Compound, Case, Functional, Remark, Result
gas-phase reaction Sr(NMe2)2 → SrH(NMe2) + MeN=CH2, -, ωB97M(2)//PBE0-D3(BJ), not checked against measurements, ΔH(298 K) of reaction 161.3 kJ/mol
gas-phase reaction CH3CH2CH2CH2CH3 → CH3CH2CH2CHCH2 + H2, -, ωB97M(2)//PBE0-D3(BJ), not checked against measurements, enthalpy change for the reaction at 298 K 132.7 kJ/mol
gas-phase reaction GaMe2Et → GaHMe2 + C2H4, -, CCSD(T)//PBE0-D3(BJ), not checked against measurements, ΔH(298 K) of reaction 109.9 kJ/mol
gas-phase formation of Hf(CH3O)F3 and HF from HfF4 and CH3OH by protonolysis, -, PW6B95-D3(BJ)//ωB97X-D3(BJ), the same calculation in ωB97M-V missed its lab check on transition metals' reaction enthalpies, molar reaction enthalpy Δ_rH at T = 298 K 27.4 kJ/mol
gas-phase abstraction Al(CH3CH(CH3)O)(CH3)2 + OH → Al(CH3CH(CH2)O)(CH3)2 + H2O, -, PBE0-D3(BJ)//ωB97X-D3(BJ), -, molar reaction enthalpy Δ_rH at T = 298 K -63.8 kJ/mol
the gas-phase reaction Rh(acnac)3 + NH3 → Rh(NH2)(acnac)2 + Hacnac, acnac: 4-methylamino-3-penten-2-onato, ωB97M-V//PBE0-D3(BJ), not checked against measurements, "ΔH(298 K) of reaction 157.2 kJ/mol; ΔG (298 K, 1 bar) 130 kJ/mol; ΔG (500 K, 1 bar) 112 kJ/mol; ΔG (700 K, 1 bar) 95 kJ/mol"
the gas-phase reaction Hf(CH3)2Cp2 + B(OH)(OSiH3)2 → Hf(OB(OSiH3)2)(CH3)Cp2 + CH4, second reactant: a molecular model of boron's hydroxyl; surface modeled: silica, ωB97M-V//ωB97X-D3(BJ), not checked against measurements, molar reaction enthalpy Δ_rH at T = 298 K -184.4 kJ/mol; ΔG of reaction at 100 °C and 1 bar -162.4 kJ/mol; ΔG of reaction at 200 °C and 1 bar -155.6 kJ/mol; ΔG of reaction at 300 °C and 1 bar -148.5 kJ/mol; ΔG of reaction at 400 °C and 1 bar -141.2 kJ/mol
the gas-phase reaction W(NMe2)6 + NH3 → W(NH2)(NMe2)5 + HNMe2, -, PBE0-D3(BJ), not checked against measurements, "ΔH(298 K) of reaction 13.7 kJ/mol; entropy of reaction, ΔS_rxn (T = 298 K, P = 1 bar) 55 J/(mol K)"
gas-phase reaction In(iPr-amd)3 + H2O → In(OH)(iPr-amd)2 + HiPr-amd, "iPr-amd: N,N'-diisopropylacetamidinato", PBE0-D3(BJ), not checked against measurements, "ΔH(298 K) of reaction 45.1 kJ/mol; entropy of reaction, ΔS_rxn (T = 298 K, P = 1 bar) 85 J/(mol K)"
gas-phase reaction WO2(OtBu)2 → WO2(OH)(OtBu) + Me2C=CH2, -, PBE0-D3(BJ), not checked against measurements, "ΔH(298 K) of reaction 83.5 kJ/mol; entropy of reaction, ΔS_rxn (T = 298 K, P = 1 bar) 197 J/(mol K)"
gas-phase reaction HfEt4 → HfHEt3 + C2H4, -, ωB97M-V//PBE0-D3(BJ), not checked against measurements, "ΔH(298 K) of reaction 123.4 kJ/mol; ΔG (298 K, 1 bar) 83 kJ/mol; ΔG (500 K, 1 bar) 52 kJ/mol; ΔG (700 K, 1 bar) 23 kJ/mol"
the gas-phase silylation MoCl5 + SiH4 → Mo(SiH3)Cl4 + HCl, -, PBE0-D3(BJ)//ωB97X-D3(BJ), not checked against measurements, molar reaction enthalpy Δ_rH at T = 298 K 27.7 kJ/mol
the gas-phase reaction PhMe → cyclo[C(CH2)CHCHCHCHCH] + H, -, RPBE//PBE0-D3(BJ), -, enthalpy change for the reaction at 298 K 346.6 kJ/mol
gas-phase reaction Rh(acac)(cod) + H2 → RhH(cod) + Hacac, "acac: acetylacetonato, cod: 1,5-cyclooctadiene", ωB97M(2)//PBE0-D3(BJ), not checked against measurements, ΔH(298 K) of reaction 193.6 kJ/mol
the gas-phase reaction Al(CH3CH(CH2)CH3)2(N(CH3)2) → Al(CH3CH(CH2)CH2)(CH3CH(CH2)CH3) + HN(CH3)2, -, rev-vdW-DF2//PBE0-D3(BJ), not checked against measurements, enthalpy change for the reaction at 298 K 183.9 kJ/mol
gas-phase reaction of Ti(N(CH3)2)4 with SiH4 to form Ti(N(CH3)2)3(SiH3) and HN(CH3)2, -, r2SCAN-D4//ωB97X-D3(BJ), not checked against measurements, molar reaction enthalpy Δ_rH at T = 298 K 82.6 kJ/mol
gas-phase reaction HfCl4 + Si(OSiH3)3 → HfCl3 + SiCl(OSiH3)3, "second reactant: a molecular model of an E′ centre, which is a threefold Si with an unpaired electron; surface modeled: silica", r2SCAN-D4//ωB97X-D3(BJ), not checked against measurements; strong spin-orbit coupling is left out, molar reaction enthalpy Δ_rH at T = 298 K 11.0 kJ/mol
gas-phase reaction WOCl → WCl + O, -, ωB97M-V//PBE0-D3(BJ), not checked against measurements, enthalpy change for the reaction at 298 K 712.8 kJ/mol
gas-phase silylation reaction Hf(CH3O)4 + Si2H6 → Hf(CH3O)3(SiH3) + SiH3OCH3, -, ωB97M-V//ωB97X-D3(BJ), not checked against measurements, molar reaction enthalpy Δ_rH at T = 298 K 65.7 kJ/mol; ΔG of reaction at 100 °C and 1 bar 56.4 kJ/mol; ΔG of reaction at 200 °C and 1 bar 53.4 kJ/mol; ΔG of reaction at 300 °C and 1 bar 50.3 kJ/mol; ΔG of reaction at 400 °C and 1 bar 47.2 kJ/mol
gas-phase reaction PH2(tBu) + H2O → PH2(OH) + isobutane, -, CCSD(T)//PBE0-D3(BJ), not checked against measurements, ΔH(298 K) of reaction -2.4 kJ/mol
gas-phase reaction C6H5NH2 + cyclo[OSiH2OSiH2] → C6H5NHSiH2OSiH2OH, second reactant: a molecular model of a siloxane ring of two Si; surface modeled: silica, r2SCAN-D4//ωB97X-D3(BJ), not checked against measurements, molar reaction enthalpy Δ_rH at T = 298 K -96.5 kJ/mol
the gas-phase reaction SnBr4 + NH3 → SnBr3(NH2) + HBr, -, ωB97M(2)//PBE0-D3(BJ), not checked against measurements, ΔH(298 K) of reaction 86.1 kJ/mol
the gas-phase reaction WOI2 → WI2 + O, -, ωB97M(2)//PBE0-D3(BJ), not checked against measurements, enthalpy change for the reaction at 298 K 755.1 kJ/mol
gas-phase reaction GaMe2(iBu) → GaHMe2 + Me2C=CH2, -, r2SCAN-D4//PBE0-D3(BJ), not checked against measurements, ΔH(298 K) of reaction 93.9 kJ/mol
formation of BBr2 and SiBrCl3 from BBr3 and SiCl3 via gas-phase abstraction, -, CCSD(T)//ωB97X-D3(BJ), -, molar reaction enthalpy Δ_rH at T = 298 K 28.0 kJ/mol
the gas-phase reaction Si(CH3)3(OC(CF3)(CHC(CF3)(O))) → Si(CH3)2(OC(CF3)(CHC(CF3)(O))) + CH3, -, RPBE//PBE0-D3(BJ), -, enthalpy change for the reaction at 298 K 131.0 kJ/mol
gas-phase reaction Si(NCO)4 + H2O → Si(NCO)3(OH) + HNCO, -, PBE0-D3(BJ), not checked against measurements, "ΔH(298 K) of reaction -11.9 kJ/mol; entropy of reaction, ΔS_rxn (T = 298 K, P = 1 bar) 33 J/(mol K)"
the gas-phase protolysis IrF6 + (CH3)3CNH2 → Ir((CH3)3CNH)F5 + HF, -, r2SCAN-D4//ωB97X-D3(BJ), the same calculation in ωB97M-V missed its lab check on transition metals' reaction enthalpies; spin-contaminated; strong spin-orbit coupling is left out, molar reaction enthalpy Δ_rH at T = 298 K -88.3 kJ/mol
gas-phase reaction P(CH3)3 → P(CH3)2 + CH3, -, ωB97M(2)//PBE0-D3(BJ), -, enthalpy change for the reaction at 298 K 315.4 kJ/mol
the gas-phase addition OsO4 + H2 → OsH(O)3(OH), -, PW6B95-D3(BJ)//ωB97X-D3(BJ), "not checked against measurements; a species has a lower, rearranged form", molar reaction enthalpy Δ_rH at T = 298 K 62.8 kJ/mol
gas-phase formation of GeCl3OCHO and HCl from GeCl4 and HCOOH by protonolysis, -, r2SCAN-D4//ωB97X-D3(BJ), -, molar reaction enthalpy Δ_rH at T = 298 K 32.1 kJ/mol
the gas-phase reaction Mg(iPr)2 → MgH(iPr) + propene, -, CCSD(T)//PBE0-D3(BJ), not checked against measurements, ΔH(298 K) of reaction 72.6 kJ/mol